DFT results

[r2SCAN+D4] orthorhombic AcTeBr (space group Pnma): formation energy = -2.15 eV per atom
[r2SCAN+D4] pyrophyllite (AlSi₂O₅(OH)) (space group P-1): formation energy = -2.84 eV per atom; vs expt.: formation enthalpy = -1347.4 kcal/mol for Al2Si4O10(OH)2 (pyrophyllite)
[DFT (r2SCAN)] hexagonal ScNiSi (space group P6₃/mmc): formation energy = -0.82 eV per atom
[DFT (r2SCAN)] monoclinic CrFeSi₂ (space group P2₁): formation energy = -0.21 eV per atom
[PBE0] rhombohedral La₂ZnSiO₆ (space group R-3): formation energy = -3.00 eV per atom
[r2SCAN+U] Cu3Co2W2O11 (space group P-1): formation energy = -1.42 eV per atom
[r2SCAN+rVV10] BaSrPb (space group Pnma): formation energy = -0.76 eV per atom
[DFT (r2SCAN)] PaTaN3 (space group Pnma): formation energy = -1.48 eV per atom
[DFT (r2SCAN)] hexagonal Au₃Ga₂Sn (space group P6₃/mmc): formation energy = -0.16 eV per atom
[r2SCAN+rVV10] monoclinic PdBrCl (space group P2₁/c): formation energy = -0.55 eV per atom
[DFT (r2SCAN)] triclinic Cs₂AgP₇ (space group P1): formation energy = -0.33 eV per atom
[r2SCAN+rVV10] rhombohedral MnSiTe₃ (space group R-3): formation energy = -0.29 eV per atom
[r2SCAN+rVV10] Y4NiMn3O12 (space group P-1): formation energy = -3.01 eV per atom
[DFT (r2SCAN)] orthorhombic K₂AuOI (space group Pmma): formation energy = -1.21 eV per atom
[r2SCAN+rVV10] rhombohedral RbIrCl₆ (space group R-3): formation energy = -1.06 eV per atom
[r2SCAN+rVV10] Cu2HgSiS4 (space group I-4): formation energy = -0.47 eV per atom
[DFT (r2SCAN)] cubic RbNa₂As (space group Fm-3m): formation energy = -0.47 eV per atom
[DFT (r2SCAN)] hexagonal HfNiSn (space group P6₃mc), spin polarization neglected: formation energy = -0.56 eV per atom
[DFT (r2SCAN)] orthorhombic LuPaRh₂ (space group Amm2): formation energy = -0.90 eV per atom
[DFT (PBE)] rhombohedral CaSiF₆ (space group R-3): formation energy = -3.48 eV per atom; vs expt.: CaSiF6 (tetragonal): formation enthalpy = -2824 kJ/mol (298.15 K)
[DFT (r2SCAN)] orthorhombic Mn₉Al (space group Pmc2₁): formation energy = -0.01 eV per atom
[DFT (r2SCAN)] tetragonal ScZr₂Sb (space group P4₂/mmc): formation energy = -0.48 eV per atom
[r2SCAN+rVV10] cubic Cs₂KAgCl₆ (space group Fm-3m): formation energy = -1.59 eV per atom
[DFT (r2SCAN)] Ti3Te (space group I4/mcm): formation energy = -0.37 eV per atom